vdW-DF3-opt1 gives CaCuPtSi₂ in I4̄m2 (-1.2% biaxial strain parallel to (001)) a mean atomic volume of 16.4 Å3/atom.
GW (G0W0 from r2SCAN) predicts that CsYIn₂I₄Br₂ in P1 (uniaxial [001] strain of +2%, laterally clamped) has a theoretical band gap of 3.99 eV.
MACE-MPA-0 (machine-learned potential) predicts that BaCdPt2O6 in Amm2 (remark: without LO-TO splitting) has a maximum zone-center phonon frequency (no LO-TO splitting) of 562 cm⁻¹.
DFT-PBEsol predicts that Zn₂LaPtGa in I4mm (remark: without LO-TO splitting) has a maximum zone-center phonon frequency (no LO-TO splitting) of 220 cm⁻¹.